Q: What does PET-MAD-S 1.6 (machine-learned potential) give for CaLaInSn [Amm2]?
A: The volume is 31 Å³/atom.